Computed values

* Ru(0001) covered by a quarter monolayer of hcp-hollow O in a (2×2) structure, band of the Zn-C stretch of CH2 bonded to C and Zn (one mode per cell) at the reacting site after the step ZnEt2 → ZnEt* + Et*, 1.0 nm² cell: r²SCAN+rVV10 (remark: such values missed their lab check in r2SCAN+rVV10; the product may have lower forms) harmonic wavenumber 532 cm-1, harmonic wavenumber with D in place of H 486 cm-1
* H at an interstitial site in a-SnO2, 156-atom sample no. 1: DD-PBE0 (remark: a learned potential made the glass; not checked against measurements) transition level below conduction band (+1/-1, between each charge's most stable site, counting only the hydride at -1) -0.94 eV, transition level below conduction band (+1/-1, between each charge's most stable site) -0.25 eV
* reaction Ir(MeCp)(chd)* → Ir(cyclo[CH2CHCHCHCHCH])(MeCp)* + H* on Ir(111) precovered with 5.6 CO per nm², 1.61 nm² cell, chd: 1,3-cyclohexadiene: rev-vdW-DF2 (remark: this method missed its lab check on clean surfaces' barriers; any barrier to entering the layer is left out) energy of the transition state relative to the gas-phase reactant -0.88 eV
* near-interface Ga dangling bond with three N back-bonds at HfO2/GaN(0001), 0.7 Å into the GaN from interface 1, the Ga face, (0001), of GaN against HfO2, total charge 0, reaction: Ga-H + HF → Ga-F + H2: RPBE (remark: one path at one site in one model; not checked against measurements) forward barrier 0.63 eV, reverse barrier 1.07 eV, reaction energy (final less initial state) -0.44 eV
* bare InP(110), surface In atom (bonded to 3 P, and to Cl of the adsorbate; 0.5 Å below the adsorbate-free surface's top heavy atom) beside intact adsorbed SiMe3Cl, coverage 0.68 per nm²: PBEsol ΔSCF on r²SCAN+rVV10 geometries (remark: its lab check passed, but had no case like this) core-level In 3d5/2 binding-energy shift (relative to the substrate's own line) 0.21 eV
* reaction 13/3 Al(CH3CH(CH2)CH3)3(g) + [RuCl2(CO)3]2(g) → Ru2Al3(s) + 4/3 AlCl3(g) + 13 CH3C(CH2)CH3(g) + 6 CO(g) + 13/2 H2(g): optB88-vdW//rev-vdW-DF2 (remark: this method missed its lab check, putting depositions too far uphill) electronic reaction energy 8.36 eV, reaction free energy with each gas at 1 bar (200 °C) -8.96 eV, reaction free energy with each gas at 1 bar (300 °C) -12.09 eV, reaction free energy with each gas at 1 bar (400 °C) -15.21 eV
* hydroxylated (-111) facet of m-HfO2 bearing 2.3 terminal and 2.3 bridging OH groups plus 2.3 adsorbed H2O per nm², surface O atom (bonded to H and Hf, and to Zr of the adsorbate; accepting an H bond from O, donating an H bond to O; 0.2 Å below the adsorbate-free surface's top heavy atom) beside reacted Zr(NMe2)4 (turned into C8H26N4Zr (with H2 from the slab, on O)), coverage 0.76 per nm²: r²SCAN on r²SCAN+rVV10 geometries (remark: other products may be lower) Bader charge of O (ground state) -1.36 e, Bader charge of O (with the core hole, counting its charge) -0.82 e
* atomic I adsorbed on Al/Cu-terminated θ-CuAl2(101): rev-vdW-DF2 shortest bond from adsorbate I to surface Al 2.63 Å, shortest bond from adsorbate I to surface Cu 2.74 Å
* BN [P63mc], wurtzite structure, in tension along [2-1-10], other stresses relaxed: r2SCAN distance between the B-N neighbours that the load stretches most (at 0% tensile strain) 1.561 Å, distance between the B-N neighbours that the load stretches most (at 1% tensile strain) 1.570 Å, distance between the B-N neighbours that the load stretches most (at 2.5% tensile strain) 1.584 Å, distance between the B-N neighbours that the load stretches most (at 5% tensile strain) 1.609 Å, distance between the B-N neighbours that the load stretches most (at 7.5% tensile strain) 1.635 Å, distance between the B-N neighbours that the load stretches most (at 10% tensile strain) 1.663 Å
* ZrHfO4 [P21], K interstitial (K_{i}), an ordered alloy: HSE06 (remark: a lower state may be missing; the carriers may be the host's own; the host's gap may be too narrow; this method missed its lab check) transition level above valence band (+1/0) 4.70 eV, transition level below conduction band (+1/0) 1.03 eV
* Mo diffusion along the coincidence interface of Ru(0001) with O-terminated α-quartz SiO2(0001), matched at 13:4 surface cells, rotated by 13.9°, SiO2 strained by -0.9% and -0.9%: r2SCAN (remark: this method missed its lab check; an idealized interface) energy of the substitutional Mo above the most stable state of Mo there 0.00 eV, energy of the pair of substitutional Mo and a vacancy on Ru sites above the most stable state of Mo there 0.54 eV
* 4H-SiC(0001), with one H on each top Si atom, etch step (*C)3Si• + BCl3(g) → (*C)3SiCl + BCl2(g) (the dangling bond taking Cl from BCl3), 0.98 nm² cell: HSE06-D3(BJ)//r²SCAN+rVV10 (remark: this method missed its lab check on barriers; on the hexagonally stacked one of this polytype's two terraces; semilocal DFT tends to lower or remove radicals' barriers) activation barrier (from the adsorbed state) 0.58 eV, transition-state energy (relative to the separated reactants) 0.18 eV, reverse barrier (from the adsorbed products) 0.35 eV, overall barrier (largest rise from any state to a later one, desorption included) 0.58 eV